Relaxed structures from a DFT study of interstitial H near the interface of HfO2 on Ge(001)

They can include metastable forms and reference structures, such as a clean host or a free molecule. Learned potentials proposed many of the starting structures, and made any amorphous part.

A periodic cell (Ge88H5Hf37O86, charge -1), relaxed in r2SCAN:
216
Lattice="11.3521 0 0 0 11.3521 0 -0.0988 -0.4446 27.7928" pbc="T T T"
Ge 11.063 8.843 0.407
Ge 0.412 2.488 0.477
Ge 8.184 5.536 0.52
Ge 5.882 7.965 0.491
Ge 2.707 0.074 0.589
Ge 8.742 0.032 0.65
Ge 5.14 3.246 0.66
Ge 3.34 5.022 0.666
Ge 9.838 7.058 1.659
Ge 7.091 9.816 1.707
Ge 4.232 1.391 1.946
Ge 1.309 9.932 1.927
Ge 10.117 1.426 2.033
Ge 1.495 4.116 1.959
Ge 6.956 4.116 2.038
Ge 4.235 6.906 1.952
Ge 11.307 5.637 3.151
Ge 2.78 8.435 3.226
Ge 8.495 8.434 3.241
Ge 5.687 11.233 3.211
Ge 8.524 2.763 3.332
Ge 2.805 2.693 3.46
Ge 5.655 5.603 3.476
Ge 0.021 11.28 3.492
Ge 7.116 1.274 4.686
Ge 9.919 4.245 4.695
Ge 1.378 7.008 4.651
Ge 4.239 9.836 4.662
Ge 4.228 4.141 4.829
Ge 7.102 7.063 4.774
Ge 9.884 9.815 4.758
Ge 1.425 1.327 4.908
Ge 5.703 2.688 6.138
Ge 2.768 5.606 6.127
Ge -0.023 8.391 6.128
Ge 11.286 2.796 6.179
Ge 8.514 5.628 6.173
Ge 5.641 8.454 6.161
Ge 2.864 11.196 6.199
Ge 8.484 11.244 6.163
Ge 4.333 1.235 7.57
Ge 9.896 1.321 7.589
Ge 1.332 4.242 7.565
Ge 7.088 4.161 7.559
Ge 4.206 7.005 7.559
Ge 9.927 7.025 7.616
Ge 1.379 9.802 7.577
Ge 7.088 9.842 7.602
H 4.101 4.002 7.724
Ge 3.151 3.058 8.692
Ge 0.035 -0.055 8.995
Ge 5.701 -0.13 9.046
Ge 8.511 2.779 9.001
Ge 5.656 5.595 8.972
Ge 11.314 5.606 9.038
Ge 2.791 8.398 9.002
Ge 8.548 8.483 9.024
Ge 1.553 1.467 10.205
Ge 7.088 7.022 10.342
Ge 7.106 1.355 10.426
Ge 4.213 9.818 10.401
Ge 9.961 4.149 10.457
Ge 4.286 4.243 10.521
Ge 1.366 7.018 10.48
Ge 9.98 9.904 10.477
Ge 2.763 -0.058 11.704
Ge 0.067 2.64 11.776
Ge 8.526 5.652 11.765
Ge 5.631 8.375 11.768
Ge 8.585 0.025 11.884
Ge 5.691 2.745 11.869
Ge 2.735 5.566 11.908
Ge 0.004 8.462 11.973
Ge 7.055 9.904 13.074
Ge 4.147 1.328 13.164
Ge 7.3 4.072 13.176
Ge 4.191 6.974 13.246
Ge 1.309 4.117 13.299
Ge 1.495 9.934 13.326
Ge 10.062 1.352 13.411
Ge 9.9 6.987 13.354
Ge 5.889 5.624 14.306
Ge 5.502 -0.192 14.44
Ge 8.187 8.347 14.542
Ge 9.15 3.279 14.648
Ge 10.83 5.09 14.551
Ge 3.181 8.733 14.63
Ge 2.624 2.532 14.672
O 6.758 7.209 14.713
Ge 0.265 0.074 14.893
O 4.393 9.98 15.258
O 1.481 1.331 15.533
H 6.306 0.478 15.573
O 5.826 5.189 16.029
H 11.291 5.37 15.967
O 3.525 2.844 16.124
O 2.571 8.458 16.235
O 7.982 8.795 16.258
O 10.876 10.79 16.33
O 8.76 2.988 16.372
O 2.98 5.632 16.359
O 8.443 5.914 16.679
Hf 6.554 7.1 16.86
O -0.017 7.911 17.027
O 4.928 8.037 17.223
O 4.295 0.525 17.329
Hf 1.81 6.901 17.431
O 8.048 0.488 17.475
O 5.771 3.011 17.495
Hf 7.485 4.164 17.473
Hf 3.967 4.4 17.539
O 2.054 10.643 17.543
Hf 3.987 9.789 17.56
Hf 2.398 1.311 17.693
Hf 6.173 1.084 17.945
O 0.234 5.651 17.939
Hf 0.221 9.715 18.032
O 2.178 3.331 18.105
Hf 8.145 9.814 18.145
Hf 9.8 6.72 18.202
O 6.081 10.26 18.192
O 5.813 5.603 18.374
Hf 9.704 1.558 18.476
O 7.588 7.691 18.527
O 0.473 1.211 18.562
O 9.832 10.903 18.821
O 2.787 5.675 18.892
O 1.852 8.329 18.897
O 9.833 8.624 18.852
O 8.014 2.697 18.99
O 10.436 3.474 18.972
O 8.299 5.238 18.976
Hf 0.882 4.265 19.29
O 3.933 9.887 19.579
O 2.86 1.124 19.74
O 5.731 0.96 19.849
O 4.229 3.755 19.858
Hf 6.76 6.424 19.935
O 0.55 10.215 20.061
O 7.735 10.179 20.124
O 10.203 6.145 20.183
Hf 9.04 4.006 20.473
O 5.944 8.153 20.507
Hf 0.976 0.86 20.644
O 10.063 1.368 20.595
Hf 5.731 10.232 20.573
O 1.24 2.876 20.826
Hf 3.387 5.431 20.845
Hf 2.403 9.1 20.752
Hf 4.408 2.078 20.878
Hf 9.576 10.394 20.937
O 1.228 5.447 21.008
O 7.825 5.419 21.342
O 3.331 7.356 21.329
O 5.348 5.776 21.48
O 10.442 3.916 21.914
Hf 10.971 6.751 21.933
O 9.535 8.579 21.898
O 4.166 9.546 22.04
O 2.009 10.845 21.978
O 8.048 3.003 22.063
O 0.892 8.324 22.135
O 5.427 0.321 22.212
O 8.364 0.137 22.348
O 10.895 -0.131 22.36
Hf 5.154 7.759 22.402
O 3.208 1.748 22.469
O 5.332 3.136 22.481
O 3.03 4.391 22.529
Hf 1.004 3.892 22.628
Hf 9.668 1.831 22.732
O 6.743 9.22 22.711
Hf 6.756 4.487 22.777
Hf 3.647 -0.122 23.289
O 0.351 2.05 23.393
O 9.534 6.441 23.352
O 6.769 6.703 23.373
Hf 0.596 9.884 23.448
O 0.638 5.726 23.522
Hf 8.379 8.208 23.633
Hf 6.81 -0.179 23.723
Hf 3.856 3.201 23.962
O 4.598 7.489 24.327
O 2.434 9.876 24.299
O 9.558 3.408 24.424
O 10.329 9.061 24.431
O 9.279 0.977 24.605
O 5.004 10.43 24.613
O 6.716 1.635 24.73
O 1.872 3.692 24.663
O 7.391 4.543 24.732
O 4.903 4.729 24.74
O 3.115 1.397 24.912
O 7.968 9.887 24.881
O 0.287 -0.14 25.133
Hf 9.379 5.385 25.063
Hf 1.138 1.721 25.239
Hf 6.088 6.311 25.29
Hf 1.456 5.734 25.439
O 8.13 7.005 25.461
Hf 8.256 2.449 25.625
Hf 3.682 8.882 25.554
Hf 9.71 10.633 25.584
O 2.185 7.533 25.68
O 11.008 5.739 26.162
O 11.184 2.474 26.642
O 5.237 7.818 26.645
O 8.637 4.119 26.948
O 2.614 4.956 26.901
H 0.275 8.05 26.877
O 8.498 0.599 26.977
H 5.514 2.411 27.038
O 3.388 9.961 27.228
O 1.583 0.903 27.564
O 6.697 6.056 27.593
O 9.845 9.78 27.57

A periodic cell (Ge88H5Hf37O86, charge -1), relaxed in r2SCAN:
216
Lattice="11.3521 0 0 0 11.3521 0 -0.0988 -0.4446 27.7928" pbc="T T T"
Ge 11.066 8.851 0.415
Ge 0.405 2.503 0.482
Ge 8.186 5.537 0.502
Ge 5.873 7.959 0.492
Ge 2.697 0.084 0.576
Ge 8.736 0.034 0.658
Ge 5.156 3.252 0.672
Ge 3.343 5.029 0.68
Ge 9.823 7.062 1.646
Ge 7.085 9.813 1.712
Ge 4.232 1.383 1.932
Ge 1.315 9.946 1.926
Ge 10.113 1.427 2.046
Ge 1.498 4.121 1.974
Ge 6.996 4.114 2.031
Ge 4.234 6.911 1.969
Ge 11.265 5.629 3.138
Ge 2.764 8.446 3.247
Ge 8.491 8.432 3.244
Ge 5.672 11.228 3.217
Ge 8.528 2.76 3.36
Ge 2.8 2.661 3.455
Ge 5.685 5.595 3.455
Ge 0.019 11.278 3.492
Ge 1.282 7.039 4.62
Ge 7.104 1.262 4.701
Ge 9.937 4.232 4.73
Ge 4.238 9.844 4.696
Ge 4.281 4.082 4.773
Ge 7.095 7.069 4.781
Ge 9.869 9.83 4.76
Ge 1.405 1.332 4.917
H 4.029 6.858 4.851
Ge 3.093 5.913 5.828
Ge 11.29 8.404 6.138
Ge 8.503 -0.078 6.169
Ge 5.701 2.677 6.154
Ge 0.03 2.865 6.237
Ge 8.52 5.641 6.17
Ge 5.669 8.481 6.192
Ge 2.868 11.24 6.214
Ge 1.579 4.369 7.466
Ge 4.284 1.322 7.633
Ge 9.923 1.374 7.563
Ge 7.09 4.166 7.55
Ge 9.936 7.008 7.638
Ge 4.251 7.06 7.638
Ge 1.399 9.795 7.562
Ge 7.105 9.878 7.605
Ge 2.822 2.806 8.947
Ge -0.015 -0.1 8.954
Ge 5.698 -0.091 9.044
Ge 8.516 2.79 9.001
Ge 0.04 5.566 8.983
Ge 5.646 5.569 8.983
Ge 2.779 8.405 9.044
Ge 8.53 8.469 9.028
Ge 1.421 1.331 10.322
Ge 7.117 1.361 10.426
Ge 4.232 4.178 10.449
Ge 9.982 4.179 10.423
Ge 7.078 7.007 10.353
Ge 4.225 9.834 10.399
Ge 1.339 7.014 10.485
Ge 9.96 9.88 10.49
Ge 2.802 -0.074 11.758
Ge 0.035 2.675 11.809
Ge 5.686 2.754 11.837
Ge 8.547 5.664 11.758
Ge 5.624 8.371 11.768
Ge 8.58 0.021 11.884
Ge 2.74 5.562 11.873
Ge -0.001 8.458 11.985
Ge 7.293 4.086 13.142
Ge 7.053 9.901 13.071
Ge 4.165 1.359 13.182
Ge 4.187 6.962 13.24
Ge 1.326 4.131 13.305
Ge 1.484 9.927 13.342
Ge 10.049 1.342 13.419
Ge 9.899 6.992 13.369
Ge 5.892 5.625 14.303
Ge 5.508 -0.192 14.443
Ge 8.184 8.349 14.546
Ge 9.127 3.283 14.618
Ge 10.824 5.084 14.551
Ge 3.181 8.724 14.629
Ge 2.622 2.538 14.685
O 6.753 7.212 14.71
Ge 0.263 0.076 14.906
O 4.387 9.982 15.246
O 1.477 1.336 15.536
H 6.316 0.466 15.58
O 5.84 5.182 16.022
H 11.273 5.334 15.977
O 3.524 2.838 16.137
O 2.576 8.45 16.233
O 8.719 2.994 16.331
O 7.975 8.799 16.258
O 10.874 10.791 16.341
O 2.988 5.625 16.363
O 8.448 5.918 16.673
Hf 6.556 7.099 16.858
O -0.006 7.904 17.019
O 4.932 8.04 17.213
O 4.302 0.525 17.334
Hf 1.814 6.896 17.431
O 8.059 0.482 17.483
O 5.766 3.009 17.502
Hf 7.478 4.162 17.466
O 2.058 10.639 17.538
Hf 3.966 4.392 17.552
Hf 3.993 9.791 17.56
Hf 2.404 1.306 17.708
O 0.239 5.641 17.929
Hf 6.184 1.084 17.953
Hf 0.226 9.705 18.039
O 2.178 3.326 18.115
Hf 9.806 6.707 18.192
Hf 8.149 9.807 18.152
O 6.084 10.26 18.193
O 5.812 5.602 18.368
Hf 9.71 1.543 18.495
O 7.584 7.691 18.527
O 0.477 1.199 18.57
O 9.835 8.61 18.834
O 9.835 10.89 18.843
O 2.786 5.67 18.898
O 1.852 8.322 18.897
O 8.015 2.693 18.977
O 10.438 3.466 18.966
O 8.3 5.235 18.968
Hf 0.88 4.265 19.296
O 3.932 9.881 19.577
O 2.865 1.119 19.749
O 5.734 0.958 19.855
O 4.232 3.75 19.865
Hf 6.759 6.423 19.932
O 0.566 10.209 20.061
O 7.731 10.171 20.13
O 10.213 6.13 20.177
Hf 9.044 4.007 20.467
O 5.941 8.15 20.506
O 10.06 1.368 20.6
Hf 5.726 10.229 20.575
Hf 0.978 0.853 20.654
O 1.237 2.871 20.828
Hf 2.403 9.095 20.754
Hf 4.414 2.076 20.892
Hf 3.388 5.425 20.852
O 1.231 5.443 21.014
Hf 9.564 10.395 20.956
O 7.833 5.425 21.335
O 3.332 7.351 21.332
O 5.351 5.771 21.477
O 10.442 3.917 21.912
Hf 10.971 6.741 21.934
O 9.533 8.576 21.899
O 8.047 3.004 22.048
O 4.166 9.544 22.039
O 2.01 10.84 21.983
O 0.889 8.318 22.135
O 5.423 0.32 22.216
O 10.898 -0.132 22.362
O 8.361 0.138 22.353
Hf 5.154 7.755 22.403
O 3.204 1.746 22.474
O 5.332 3.138 22.497
O 3.031 4.389 22.539
Hf 1.005 3.886 22.632
Hf 9.664 1.836 22.74
O 6.742 9.216 22.713
Hf 6.763 4.489 22.767
Hf 3.643 -0.124 23.295
O 0.346 2.049 23.4
O 9.531 6.436 23.351
O 6.764 6.698 23.372
O 0.636 5.719 23.524
Hf 0.594 9.877 23.451
Hf 8.376 8.199 23.639
Hf 6.803 -0.189 23.73
Hf 3.853 3.2 23.978
O 4.592 7.481 24.324
O 2.433 9.866 24.295
O 9.54 3.399 24.413
O 10.327 9.056 24.433
O 9.287 0.971 24.61
O 5.003 10.426 24.613
O 6.72 1.624 24.735
O 1.867 3.686 24.67
O 7.374 4.544 24.72
O 4.875 4.725 24.784
O 3.11 1.39 24.915
O 7.968 9.882 24.884
O 0.289 -0.148 25.137
Hf 9.369 5.377 25.065
Hf 1.133 1.716 25.252
Hf 6.077 6.303 25.293
Hf 1.451 5.725 25.447
O 8.126 7 25.461
Hf 8.259 2.433 25.633
Hf 3.675 8.871 25.556
Hf 9.711 10.625 25.59
O 2.183 7.522 25.684
O 10.998 5.736 26.158
O 11.163 2.471 26.643
O 5.235 7.82 26.643
O 8.639 4.129 26.922
O 2.583 4.942 26.922
H 0.263 8.052 26.88
O 8.496 0.599 26.98
H 5.511 2.419 27.042
O 3.367 9.965 27.212
O 1.581 0.927 27.555
O 6.683 6.046 27.588
O 9.839 9.784 27.576

A periodic cell (Ge88H5Hf37O86, charge -1), relaxed in r2SCAN:
216
Lattice="11.3521 0 0 0 11.3521 0 -0.0988 -0.4446 27.7928" pbc="T T T"
Ge 11.09 8.854 0.374
Ge 0.419 2.502 0.475
Ge 8.196 5.551 0.505
Ge 5.893 7.98 0.48
Ge 8.753 0.046 0.642
Ge 2.715 0.082 0.579
Ge 5.156 3.28 0.641
Ge 3.352 5.05 0.66
Ge 9.869 7.065 1.614
Ge 7.109 9.831 1.69
Ge 4.243 1.419 1.91
Ge 1.324 9.932 1.916
Ge 10.117 1.442 2.035
Ge 1.514 4.129 1.951
Ge 6.972 4.134 2.029
Ge 4.25 6.932 1.952
Ge 11.315 5.646 3.129
Ge 8.546 8.449 3.191
Ge 2.796 8.454 3.24
Ge 5.7 11.275 3.169
Ge 8.524 2.779 3.342
Ge 2.826 2.705 3.45
Ge 5.683 5.63 3.466
Ge 0.033 11.283 3.47
Ge 1.381 7.005 4.642
Ge 4.263 9.908 4.628
Ge 7.105 1.286 4.693
Ge 9.941 4.25 4.695
Ge 7.171 7.088 4.716
Ge 9.9 9.824 4.744
Ge 4.249 4.167 4.809
Ge 1.43 1.331 4.883
Ge 5.755 8.557 6.024
Ge 5.707 2.724 6.148
Ge 2.756 5.582 6.104
Ge -0.007 8.401 6.122
Ge 11.288 2.766 6.175
Ge 8.545 5.653 6.152
Ge 8.487 11.246 6.158
Ge 2.89 11.251 6.192
H 4.814 7.617 6.8
Ge 7.138 4.169 7.54
Ge 1.41 9.826 7.547
Ge 4.302 1.332 7.612
Ge 9.88 1.32 7.575
Ge 1.38 4.166 7.562
Ge 9.956 7.024 7.618
Ge 7.096 9.864 7.599
Ge 3.493 6.275 8.312
Ge -0.013 -0.105 8.946
Ge 5.702 -0.09 9.035
Ge 2.859 2.783 8.986
Ge 8.524 2.78 9
Ge 0.023 5.603 9.025
Ge 5.706 5.552 8.966
Ge 2.749 8.447 9.038
Ge 8.537 8.467 9.024
Ge 1.422 1.315 10.329
Ge 7.116 1.357 10.438
Ge 9.977 4.172 10.434
Ge 7.096 6.994 10.355
Ge 4.231 9.828 10.388
Ge 4.295 4.175 10.466
Ge 1.322 7.077 10.521
Ge 9.962 9.878 10.5
Ge 2.809 -0.087 11.762
Ge 0.048 2.678 11.816
Ge 2.748 5.568 11.829
Ge 8.547 5.652 11.784
Ge 5.631 8.364 11.758
Ge 8.585 0.022 11.881
Ge 5.694 2.715 11.884
Ge 11.305 8.459 12.037
Ge 7.058 9.893 13.064
Ge 4.166 1.324 13.208
Ge 7.301 4.067 13.179
Ge 4.182 6.951 13.222
Ge 1.352 4.146 13.295
Ge 1.48 9.928 13.347
Ge 10.053 1.344 13.418
Ge 9.879 6.981 13.412
Ge 5.881 5.62 14.308
Ge 5.509 -0.222 14.454
Ge 9.151 3.28 14.648
Ge 10.85 5.078 14.562
Ge 8.164 8.339 14.555
Ge 3.179 8.711 14.621
Ge 2.631 2.541 14.681
O 6.719 7.218 14.725
Ge 0.269 0.085 14.902
O 4.41 9.934 15.26
O 1.469 1.356 15.538
H 6.325 0.434 15.586
O 5.81 5.185 16.031
H -0.049 5.32 15.989
O 3.528 2.84 16.138
O 2.562 8.445 16.223
O 7.952 8.798 16.265
O 10.866 10.802 16.333
O 8.767 2.985 16.373
O 2.969 5.623 16.359
O 8.428 5.913 16.677
Hf 6.535 7.098 16.869
O -0.022 7.912 17.025
O 4.286 0.511 17.315
O 4.9 8.011 17.259
Hf 1.805 6.899 17.429
O 8.039 0.486 17.474
O 5.772 3.004 17.495
Hf 7.483 4.16 17.474
Hf 3.965 4.4 17.543
O 2.044 10.643 17.529
Hf 3.97 9.774 17.561
Hf 2.395 1.311 17.692
Hf 6.159 1.072 17.932
O 0.228 5.654 17.943
Hf 0.213 9.716 18.029
O 2.172 3.331 18.106
Hf 8.137 9.812 18.147
Hf 9.793 6.721 18.201
O 6.071 10.249 18.191
O 5.814 5.592 18.378
Hf 9.699 1.559 18.468
O 7.583 7.687 18.53
O 0.47 1.209 18.56
O 9.826 8.625 18.846
O 9.825 10.905 18.822
O 2.782 5.677 18.892
O 1.858 8.336 18.886
O 8.017 2.699 18.992
O 10.435 3.473 18.971
O 8.299 5.237 18.976
Hf 0.878 4.265 19.291
O 3.924 9.895 19.578
O 2.857 1.125 19.735
O 5.725 0.958 19.838
O 4.224 3.756 19.853
Hf 6.758 6.421 19.938
O 0.547 10.213 20.057
O 7.729 10.179 20.125
O 10.198 6.152 20.183
Hf 9.037 4.002 20.471
O 5.94 8.152 20.506
Hf 0.971 0.861 20.639
O 10.061 1.369 20.591
Hf 5.725 10.231 20.567
Hf 2.399 9.101 20.748
O 1.239 2.876 20.826
Hf 3.384 5.433 20.843
Hf 4.407 2.079 20.871
Hf 9.571 10.4 20.936
O 1.224 5.45 21.008
O 7.822 5.415 21.343
O 3.328 7.358 21.326
O 5.344 5.777 21.48
O 10.441 3.911 21.909
Hf 10.969 6.756 21.929
O 9.535 8.585 21.895
O 4.163 9.546 22.037
O 2.008 10.847 21.972
O 8.047 3.001 22.066
O 0.891 8.327 22.134
O 5.426 0.322 22.205
O 8.363 0.139 22.345
O 10.896 -0.124 22.355
Hf 5.153 7.76 22.4
O 3.208 1.751 22.465
O 5.331 3.135 22.471
O 3.027 4.393 22.527
Hf 1.002 3.894 22.627
Hf 9.671 1.835 22.728
O 6.741 9.221 22.71
Hf 6.751 4.486 22.778
Hf 3.646 -0.119 23.283
O 9.531 6.446 23.346
O 0.354 2.054 23.393
O 6.77 6.705 23.37
Hf 0.595 9.889 23.444
O 0.63 5.725 23.522
Hf 8.379 8.213 23.63
Hf 6.81 -0.175 23.717
Hf 3.857 3.201 23.955
O 4.595 7.487 24.324
O 2.433 9.884 24.294
O 9.566 3.414 24.42
O 10.328 9.067 24.427
O 9.278 0.986 24.599
O 5.003 10.432 24.606
O 6.713 1.64 24.722
O 1.876 3.697 24.663
O 7.398 4.543 24.732
O 4.916 4.73 24.719
O 3.117 1.4 24.908
O 7.967 9.893 24.878
O 0.287 -0.133 25.128
Hf 9.386 5.389 25.057
Hf 1.141 1.726 25.239
Hf 6.091 6.314 25.286
Hf 1.458 5.742 25.434
O 8.132 7.008 25.457
Hf 3.684 8.888 25.545
Hf 8.254 2.46 25.616
Hf 9.71 10.641 25.577
O 2.18 7.543 25.666
O 11.012 5.749 26.163
O 11.191 2.488 26.64
O 5.241 7.826 26.635
H 0.301 8.092 26.836
O 8.645 4.125 26.94
O 2.633 4.982 26.892
O 8.503 0.611 26.97
H 5.529 2.455 27.015
O 3.392 9.964 27.219
O 1.578 0.905 27.558
O 6.697 6.062 27.585
O 9.86 9.796 27.564

A periodic cell (Ge88H5Hf37O86, charge -1), relaxed in r2SCAN:
216
Lattice="11.3521 0 0 0 11.3521 0 -0.0988 -0.4446 27.7928" pbc="T T T"
Ge 11.099 8.853 0.351
Ge 0.396 2.494 0.482
Ge 8.203 5.544 0.512
Ge 5.897 7.981 0.494
Ge 8.732 0.023 0.649
Ge 2.701 0.09 0.588
Ge 5.139 3.296 0.604
Ge 3.337 5.056 0.67
Ge 9.915 7.048 1.588
Ge 7.106 9.81 1.736
Ge 4.255 1.438 1.882
Ge 1.296 9.933 1.915
Ge 10.098 1.424 2.04
Ge 1.51 4.107 1.965
Ge 6.956 4.117 2.016
Ge 4.239 6.931 1.954
Ge 11.319 5.628 3.138
Ge 2.761 8.442 3.223
Ge 8.565 8.379 3.184
Ge 5.65 11.261 3.181
Ge 2.825 2.679 3.444
Ge 8.51 2.769 3.351
Ge 5.669 5.609 3.459
Ge 0.016 11.274 3.489
Ge 4.189 9.87 4.643
Ge 7.102 1.256 4.693
Ge 9.937 4.243 4.712
Ge 1.374 6.994 4.658
Ge 7.164 7.026 4.731
Ge 9.869 9.815 4.747
Ge 4.239 4.148 4.809
Ge 1.431 1.321 4.901
Ge 6.393 9.2 5.414
Ge 5.697 2.701 6.137
Ge 2.785 5.591 6.13
Ge 11.326 8.395 6.121
Ge 8.517 -0.077 6.194
Ge -0.004 2.817 6.176
Ge 8.524 5.614 6.176
Ge 2.856 11.223 6.216
H 5.025 7.885 6.89
Ge 4.296 1.309 7.604
Ge 9.931 1.373 7.575
Ge 1.421 4.203 7.597
Ge 7.089 4.151 7.561
Ge 9.938 7.015 7.614
Ge 1.39 9.79 7.575
Ge 7.12 9.867 7.639
Ge 4.117 6.924 7.679
Ge -0.018 -0.107 8.964
Ge 5.691 -0.104 9.043
Ge 2.858 2.755 8.988
Ge 8.515 2.778 9.008
Ge 5.632 5.533 8.991
Ge -0.005 5.593 9.028
Ge 8.535 8.452 9.042
Ge 2.74 8.382 9.057
Ge 1.412 1.306 10.345
Ge 7.067 6.988 10.349
Ge 7.111 1.346 10.431
Ge 9.96 4.159 10.444
Ge 4.215 9.81 10.388
Ge 4.241 4.166 10.478
Ge 1.328 7.015 10.521
Ge 9.96 9.865 10.503
Ge 2.803 -0.098 11.764
Ge 0.032 2.667 11.823
Ge 8.527 5.648 11.772
Ge 5.623 8.363 11.765
Ge 8.577 0.01 11.887
Ge 5.69 2.734 11.858
Ge 2.736 5.552 11.885
Ge -0.012 8.455 12.013
Ge 7.05 9.892 13.072
Ge 4.162 1.338 13.19
Ge 7.288 4.07 13.17
Ge 4.186 6.957 13.241
Ge 1.324 4.125 13.316
Ge 10.044 1.33 13.427
Ge 9.884 6.981 13.379
Ge 1.484 9.919 13.359
Ge 5.886 5.621 14.311
Ge 5.511 -0.201 14.452
Ge 9.131 3.269 14.637
Ge 10.819 5.078 14.56
Ge 8.176 8.343 14.552
Ge 3.187 8.721 14.635
Ge 2.623 2.531 14.687
O 6.741 7.211 14.719
Ge 0.264 0.075 14.915
O 4.4 9.968 15.259
O 1.474 1.338 15.543
H 6.324 0.459 15.583
O 5.825 5.182 16.03
H 11.27 5.332 15.985
O 3.534 2.841 16.128
O 2.576 8.448 16.236
O 7.969 8.795 16.262
O 10.867 10.793 16.348
O 8.739 2.984 16.355
O 2.981 5.624 16.359
O 8.441 5.912 16.674
Hf 6.549 7.096 16.866
O -0.007 7.905 17.021
O 4.923 8.029 17.232
O 4.296 0.522 17.334
Hf 1.812 6.896 17.433
O 8.053 0.482 17.485
O 5.767 3.005 17.502
Hf 7.478 4.159 17.474
Hf 3.966 4.394 17.547
O 2.054 10.637 17.538
Hf 3.988 9.785 17.568
Hf 2.4 1.302 17.715
O 0.236 5.641 17.931
Hf 6.176 1.079 17.955
Hf 0.222 9.705 18.042
O 2.177 3.325 18.106
Hf 9.801 6.708 18.195
Hf 8.145 9.807 18.154
O 6.079 10.257 18.189
O 5.812 5.597 18.374
Hf 9.706 1.547 18.491
O 7.582 7.689 18.53
O 0.472 1.202 18.572
O 9.831 8.612 18.831
O 9.83 10.893 18.846
O 2.786 5.668 18.894
O 1.854 8.324 18.898
O 8.012 2.694 18.986
O 10.434 3.468 18.969
O 8.297 5.235 18.972
Hf 0.88 4.26 19.292
O 3.93 9.885 19.584
O 2.859 1.119 19.752
O 5.729 0.955 19.856
O 4.227 3.749 19.865
Hf 6.756 6.424 19.938
O 0.565 10.21 20.061
O 7.725 10.171 20.128
O 10.207 6.139 20.177
Hf 9.04 4.007 20.47
O 5.935 8.15 20.508
O 10.057 1.372 20.601
Hf 5.724 10.229 20.584
Hf 0.969 0.854 20.659
O 1.235 2.872 20.828
Hf 3.384 5.427 20.849
Hf 2.399 9.098 20.757
Hf 4.409 2.076 20.894
O 1.227 5.442 21.006
Hf 9.556 10.402 20.958
O 7.83 5.425 21.338
O 3.327 7.352 21.332
O 5.346 5.772 21.478
O 10.438 3.915 21.914
Hf 10.967 6.748 21.933
O 9.526 8.579 21.895
O 4.159 9.545 22.046
O 2.006 10.844 21.986
O 8.04 3.005 22.052
O 0.886 8.323 22.136
O 5.417 0.324 22.218
O 8.355 0.141 22.348
O 10.895 -0.128 22.361
Hf 5.147 7.757 22.405
O 3.199 1.751 22.477
O 5.326 3.141 22.496
O 3.027 4.394 22.537
Hf 1.002 3.889 22.63
Hf 9.66 1.841 22.74
O 6.734 9.223 22.707
Hf 6.756 4.492 22.77
Hf 3.638 -0.117 23.299
O 9.527 6.438 23.349
O 0.342 2.054 23.401
O 6.759 6.702 23.371
O 0.632 5.723 23.513
Hf 0.592 9.884 23.453
Hf 8.37 8.203 23.634
Hf 6.8 -0.181 23.732
Hf 3.849 3.207 23.979
O 4.593 7.49 24.329
O 2.429 9.881 24.304
O 9.533 3.402 24.416
O 10.321 9.061 24.426
O 9.267 0.974 24.604
O 5 10.432 24.617
O 6.704 1.631 24.734
O 1.864 3.694 24.67
O 7.368 4.548 24.723
O 4.872 4.733 24.781
O 3.107 1.399 24.92
O 7.959 9.882 24.879
O 0.277 -0.138 25.131
Hf 9.361 5.381 25.062
Hf 1.128 1.722 25.253
Hf 6.076 6.311 25.296
Hf 1.443 5.739 25.437
O 8.122 7.006 25.455
Hf 8.246 2.438 25.633
Hf 3.676 8.882 25.561
Hf 9.702 10.629 25.584
O 2.177 7.537 25.663
O 10.991 5.751 26.148
O 11.171 2.487 26.645
O 5.231 7.821 26.649
H 0.316 8.122 26.81
O 8.625 4.12 26.929
O 2.568 4.982 26.92
O 8.492 0.599 26.976
H 5.498 2.48 26.973
O 3.365 9.965 27.223
O 1.549 0.897 27.553
O 6.71 6.071 27.597
O 9.835 9.777 27.558
